At the DFT-r2SCAN level, Ta9Ni2Os4C5 (I4/mmm, no. 139) shows a crystal density of 16.40 g/cm³, a crystal binding energy relative to isolated atoms of 8.08 eV atom⁻¹ and a DOS at EF of 0.38 per eV per atom.

At the DFT-r2SCAN level, Cs2CdTcCl6 (Fm-3m, no. 225) shows a crystal density of 3.89 g/cm³ and a crystal binding energy relative to isolated atoms of 3.19 eV atom⁻¹.

According to DFT-r2SCAN, ReMn6Ir6 (P4/mmm, no. 123) has a crystal density of 15.41 g/cm³, a formation energy with respect to competing phases of 34 meV per atom, a crystal binding energy relative to isolated atoms of 5.77 eV atom⁻¹ and a DOS at EF of 0.49 per eV per atom.

At the DFT-PBE level, Ti6AlSn (P-6m2) shows a crystal density of 5.16 g/cm³, a formation energy with respect to competing phases of 11 meV per atom, a crystal binding energy relative to isolated atoms of 5.07 eV atom⁻¹ and a DOS at EF of 0.78 per eV per atom.

At the DFT-PBEsol level, YPtAs (P63mc) shows a crystal density of 10.09 g/cm³ and a DOS at EF of 0.24 per eV per atom.

According to DFT-r2SCAN, TaWNi3Ir3 (P-6m2) has a crystal density of 17.25 g/cm³, a formation energy with respect to competing phases of 47 meV per atom, a crystal binding energy relative to isolated atoms of 6.77 eV atom⁻¹ and a DOS at EF of 0.72 per eV per atom.

According to r2SCAN+rVV10, NbSiN3 (P3m1) has a crystal density of 4.67 g/cm³ and a crystal binding energy relative to isolated atoms of 6.22 eV atom⁻¹.

At the DFT-r2SCAN level, Hf6Ir16Si7 (Fm-3m) shows a crystal density of 16.62 g/cm³, a formation energy with respect to competing phases of 66 meV per atom, a crystal binding energy relative to isolated atoms of 7.27 eV atom⁻¹ and a DOS at EF of 0.69 per eV per atom.

At the DFT-r2SCAN level, TiRhP (Pnma, no. 62) shows a crystal density of 7.36 g/cm³, a formation energy with respect to competing phases of -180 meV per atom, a crystal binding energy relative to isolated atoms of 5.75 eV atom⁻¹ and a DOS at EF of 0.14 per eV per atom.

According to DFT-r2SCAN, Rb2NiP2 (Cmcm, no. 63) has a crystal density of 3.60 g/cm³, a formation energy with respect to competing phases of -40 meV per atom and a crystal binding energy relative to isolated atoms of 3.15 eV atom⁻¹.

According to r2SCAN+rVV10, Cs2CaSnBr6 (Fm-3m) has a crystal density of 3.98 g/cm³, a formation energy with respect to competing phases of 24 meV per atom and a crystal binding energy relative to isolated atoms of 3.40 eV atom⁻¹.

At the r2SCAN+rVV10 level, Tl4TeO5 (P2_1, no. 4) shows a crystal density of 9.41 g/cm³, a formation energy with respect to competing phases of 30 meV per atom and a crystal binding energy relative to isolated atoms of 3.57 eV atom⁻¹.

According to DFT-r2SCAN, Sr2AsF (Pmmn) has a crystal density of 3.91 g/cm³, a formation energy with respect to competing phases of 171 meV per atom and a crystal binding energy relative to isolated atoms of 4.10 eV atom⁻¹.

According to DFT-r2SCAN, RhPdAl2 (Fm-3m, no. 225) has a crystal density of 7.96 g/cm³, a formation energy with respect to competing phases of 72 meV per atom, a crystal binding energy relative to isolated atoms of 5.16 eV atom⁻¹ and a DOS at EF of 0.52 per eV per atom.

According to r2SCAN+rVV10, NbTe3Br6 (P1, no. 1) has a crystal density of 4.69 g/cm³ and a crystal binding energy relative to isolated atoms of 2.95 eV atom⁻¹.

According to DFT-r2SCAN, YIrPb (P-62m, no. 189) has a crystal density of 12.30 g/cm³, a formation energy with respect to competing phases of 24 meV per atom, a crystal binding energy relative to isolated atoms of 5.36 eV atom⁻¹ and a DOS at EF of 0.56 per eV per atom.

At the DFT-PBEsol level, Na8Fe3S8 (C2, no. 5) shows a crystal density of 2.57 g/cm³ and a DOS at EF of 0.63 per eV per atom.

According to rev-vdW-DF2, LaHBr2 (P63/mmc) has a crystal density of 4.93 g/cm³ and a formation energy with respect to competing phases of -42 meV per atom.

At the r2SCAN+D4 level, (S3Br3)(AsF6) (P1, no. 1) shows a crystal density of 3.22 g/cm³ and a formation energy with respect to competing phases of 12 meV per atom.

According to r2SCAN+rVV10, CsPt2Se3 (R-3m, no. 166) has a crystal density of 7.55 g/cm³, a formation energy with respect to competing phases of -33 meV per atom and a crystal binding energy relative to isolated atoms of 4.28 eV atom⁻¹.

At the DFT-r2SCAN level, PbSc2O4 (Cmcm) shows a crystal density of 6.60 g/cm³, a formation energy with respect to competing phases of 119 meV per atom and a crystal binding energy relative to isolated atoms of 6.17 eV atom⁻¹.

Experimentally, LaFeO3 (orthorhombic perovskite, Pbnm, Pnma) has a density of 6.705 g/cm³ (powder, XRD Rietveld refinement). According to DFT-PBEsol, LaFeO3 (R-3c, no. 167) has a crystal density of 7.23 g/cm³ and a DOS at EF of 0.51 per eV per atom.

At the DFT-r2SCAN level, LiEuOTe (P4/nmm, no. 129) shows a crystal density of 6.02 g/cm³, a formation energy with respect to competing phases of 38 meV per atom, a crystal binding energy relative to isolated atoms of 4.31 eV atom⁻¹ and a DOS at EF of 0.89 per eV per atom.

At the DFT-r2SCAN level, Cs2PdBr4Cl2 (I4/mmm) shows a crystal density of 4.22 g/cm³, a formation energy with respect to competing phases of 2 meV per atom and a crystal binding energy relative to isolated atoms of 2.76 eV atom⁻¹.